Calculated properties

Si–O bond scission in aqueous Si(OSiH₃)₂(OCH₃)-OSiH₃, a molecular model of SiO₂, by H2O with the aid of H₃PO₄, with 3 extra explicit water molecules and 1 M etchant, via an associative route | ωB97M-V/SMD//B3LYP-D4 (remark: this method missed its lab check) | electronic energy of the entrance-channel complex relative to the separated-reactant asymptote -40.2 kJ mol⁻¹ | electronic energy of the first transition state (Si-O bond formation) relative to the separated reactants -3.0 kJ mol⁻¹ | ΔEel (separated reactants → INT1 adduct) -8.6 kJ mol⁻¹ | ΔE_elec of the H-transfer transition state TS2 vs. separated reactants 25.8 kJ mol⁻¹ | electronic energy of the adduct intermediate IM2 with respect to the separated reactants 20.4 kJ mol⁻¹ | electronic energy of TS3 (H transfer) relative to the separated reactants 23.5 kJ mol⁻¹
rupture of the silicon–carbon bond of the low-k organosilicate model compound Si(CH₃)₂(OH)-CH₃ by the HF₂⁻ anion in an aqueous medium, microsolvated by 3 additional H2O, c(etchant) = 1 mol/L, direct path without an adduct | ωB97M-V/SMD//B3LYP-D4 (remark: this method missed its lab check) | electronic energy of the entrance-channel complex relative to the separated-reactant asymptote -33.9 kJ mol⁻¹ | electronic energy of the transition state relative to the separated reactants (Si-F forms, Si-C breaks and H transfer) 106.3 kJ/mol | electronic energy of the product complex relative to the isolated reactants -139.0 kJ mol⁻¹
Ge–H bond-breaking reaction between the OH⁻ anion and the Ge model cluster GeH(GeH₃)₂-H with water as solvent, microsolvated by 3 additional H2O, c(etchant) = 1 mol/L, direct path without an adduct | ωB97M-V/SMD//B3LYP-D4 (remark: this method missed its lab check) | electronic energy of the entrance-channel complex relative to the separated-reactant asymptote -23.3 kJ mol⁻¹ | relative electronic energy of the bond-cleaved intermediate with a new group on the central atom (separated reactants as zero) 57.1 kJ mol⁻¹ | ΔE_elec of the H-transfer transition state TS2 vs. separated reactants 67.6 kJ mol⁻¹ | electronic energy of the product complex relative to the isolated reactants -9.5 kJ mol⁻¹
aqueous cleavage of the Si-F bond of Si(OH)3-F by water (helped by NH4⁺), with 3 extra explicit water molecules and 1 M etchant, via an associative route | ωB97M-V/SMD//B3LYP-D4 (remark: this method missed its lab check) | electronic energy of the entrance-channel complex relative to the separated-reactant asymptote -51.0 kJ mol⁻¹ | electronic energy of the first transition state (Si-O bond formation) relative to the separated reactants -22.1 kJ mol⁻¹ | ΔEel (separated reactants → INT1 adduct) -37.8 kJ mol⁻¹ | ΔE_elec of the H-transfer transition state TS2 vs. separated reactants -19.6 kJ mol⁻¹ | electronic energy of the adduct intermediate IM2 with respect to the separated reactants -21.1 kJ mol⁻¹ | electronic energy of the third transition state relative to the separated reactants (Si-F breaks and 2 H transfers) 5.6 kJ/mol